We ran ωB97M-V//PBE0-D3(BJ) on the gas-phase reaction InCl(OH)2 → In(OH)2 + Cl (remark: not checked against measurements) and found that its ΔH_diss(298 K) of the bond is 370.9 kJ/mol, its reaction Gibbs free energy at 298 K and 1 bar is 332 kJ/mol, its reaction Gibbs free energy at 500 K and 1 bar is 305 kJ/mol and its reaction Gibbs free energy at 700 K and 1 bar is 277 kJ/mol. When the gas-phase reaction InMe2(Me-amd) → InMe(Me-amd) + Me (Me-amd: N,N'-dimethylacetamidinato) is calculated with ωB97M-V//PBE0-D3(BJ) (remark: not checked against measurements), the ΔH_diss(298 K) of the bond is 277.5 kJ/mol, the reaction Gibbs free energy at 298 K and 1 bar is 230 kJ/mol, the reaction Gibbs free energy at 500 K and 1 bar is 196 kJ/mol and the reaction Gibbs free energy at 700 K and 1 bar is 162 kJ/mol. We ran PBE0-D3(BJ) on the gas-phase reaction AuMe(PMe3) → AuMe + PMe3 (remark: this method missed its lab check) and found that its ΔH_diss(298 K) of the bond is 196.8 kJ/mol and its reaction entropy change at 298 K, 1 bar is 147 J/(mol K). When the gas-phase reaction InMe2(dmae) → InMe2 + dmae (dmae: 2-dimethylaminoethoxo) is calculated with CCSD(T)//PBE0-D3(BJ) (remark: not checked against measurements), the ΔH_diss(298 K) of the bond is 413.9 kJ/mol. When the gas-phase reaction P(NHtBu)3 → P(NHtBu)2 + NHtBu is calculated with r2SCAN-D4//PBE0-D3(BJ) (remark: not checked against measurements), the ΔH_diss(298 K) of the bond is 282.7 kJ/mol. We ran ωB97M-V//PBE0-D3(BJ) on the gas-phase reaction BF → B + F (remark: not checked against measurements) and found that its ΔH_diss(298 K) of the bond is 764.3 kJ/mol, its reaction Gibbs free energy at 298 K and 1 bar is 731 kJ/mol, its reaction Gibbs free energy at 500 K and 1 bar is 708 kJ/mol and its reaction Gibbs free energy at 700 K and 1 bar is 684 kJ/mol. We ran ωB97M(2)//PBE0-D3(BJ) on the gas-phase reaction GaMe2(tBu) → GaMe2 + tBu (remark: not checked against measurements) and found that its ΔH_diss(298 K) of the bond is 275.4 kJ/mol. We ran r2SCAN-D4//PBE0-D3(BJ) on the gas-phase reaction PMe2Cl → PMe2 + Cl and found that its ΔH_diss(298 K) of the bond is 348.1 kJ/mol. We ran ωB97M-V//PBE0-D3(BJ) on the gas-phase reaction Pt(dmae)2 → Pt(dmae) + dmae (dmae: 2-dimethylaminoethoxo) (remark: not checked against measurements; unsure, as CCSD(T) disagrees) and found that its ΔH_diss(298 K) of the bond is 512.7 kJ/mol, its reaction Gibbs free energy at 298 K and 1 bar is 437 kJ/mol, its reaction Gibbs free energy at 500 K and 1 bar is 384 kJ/mol and its reaction Gibbs free energy at 700 K and 1 bar is 332 kJ/mol. We ran r2SCAN-D4//PBE0-D3(BJ) on the gas-phase reaction LaCp2Cl → LaCp2 + Cl (remark: not checked against measurements) and found that its ΔH_diss(298 K) of the bond is 518.2 kJ/mol. When the gas-phase reaction Cu(hfac)2(thf) → Cu(hfac)2 + THF (hfac: hexafluoroacetylacetonato, thf: tetrahydrofuran) is calculated with ωB97M-V//PBE0-D3(BJ) (remark: this method missed its lab check), the ΔH_diss(298 K) of the bond is 65.5 kJ/mol, the reaction Gibbs free energy at 298 K and 1 bar is 16 kJ/mol, the reaction Gibbs free energy at 500 K and 1 bar is -21 kJ/mol and the reaction Gibbs free energy at 700 K and 1 bar is -58 kJ/mol. We ran r2SCAN-D4//PBE0-D3(BJ) on the gas-phase reaction TePh2 → TePh + Ph (remark: not checked against measurements) and found that its ΔH_diss(298 K) of the bond is 243.0 kJ/mol. We ran PBE0-D3(BJ) on the gas-phase reaction AlMeF2 → AlMeF + F (remark: not checked against measurements) and found that its ΔH_diss(298 K) of the bond is 634.1 kJ/mol and its reaction entropy change at 298 K, 1 bar is 146 J/(mol K). When the gas-phase reaction Hf(MeCp)(OEt)3 → Hf(MeCp)(OEt)2 + OEt is calculated with ωB97M(2)//PBE0-D3(BJ) (remark: not checked against measurements), the ΔH_diss(298 K) of the bond is 471.3 kJ/mol. We ran r2SCAN-D4//PBE0-D3(BJ) on the gas-phase reaction TiCl3(dmp) → TiCl3 + dmp (dmp: 3-dimethylaminopropyl) (remark: not checked against measurements) and found that its ΔH_diss(298 K) of the bond is 270.2 kJ/mol. We ran CCSD(T)//PBE0-D3(BJ) on the gas-phase reaction BI → B + I (remark: not checked against measurements) and found that its ΔH_diss(298 K) of the bond is 327.2 kJ/mol. When the gas-phase reaction AsH2I → AsH2 + I is calculated with CCSD(T)//PBE0-D3(BJ), the ΔH_diss(298 K) of the bond is 196.0 kJ/mol. When the gas-phase reaction SnH3(iPr) → SnH3 + iPr is calculated with ωB97M-V//PBE0-D3(BJ), the ΔH_diss(298 K) of the bond is 252.7 kJ/mol, the reaction Gibbs free energy at 298 K and 1 bar is 201 kJ/mol, the reaction Gibbs free energy at 500 K and 1 bar is 166 kJ/mol and the reaction Gibbs free energy at 700 K and 1 bar is 131 kJ/mol. When the gas-phase reaction TiCp2(NEt2)2 → TiCp2(NEt2) + NEt2 is calculated with r2SCAN-D4//PBE0-D3(BJ) (remark: not checked against measurements), the ΔH_diss(298 K) of the bond is 163.1 kJ/mol. We ran PBE0-D3(BJ) on the gas-phase reaction Ir(iPr-amd)(chd) → Ir(iPr-amd) + chd (chd: 1,3-cyclohexadiene, iPr-amd: N,N'-diisopropylacetamidinato) (remark: not checked against measurements) and found that its ΔH_diss(298 K) of the bond is 418.2 kJ/mol and its reaction entropy change at 298 K, 1 bar is 207 J/(mol K). When the gas-phase reaction LaCp2(CF3) → LaCp2 + CF3 is calculated with ωB97M(2)//PBE0-D3(BJ) (remark: not checked against measurements), the ΔH_diss(298 K) of the bond is 341.7 kJ/mol. We ran ωB97M(2)//PBE0-D3(BJ) on the gas-phase reaction MgCl(OMe) → MgCl + OMe (remark: not checked against measurements) and found that its ΔH_diss(298 K) of the bond is 378.5 kJ/mol. When the gas-phase reaction InHF2 → InHF + F is calculated with CCSD(T)//PBE0-D3(BJ) (remark: not checked against measurements), the ΔH_diss(298 K) of the bond is 464.0 kJ/mol. When the gas-phase reaction Mn(OAc)2 → Mn(OAc) + OAc is calculated with r2SCAN-D4//PBE0-D3(BJ) (remark: not checked against measurements; the functionals disagree widely), the ΔH_diss(298 K) of the bond is 431.4 kJ/mol.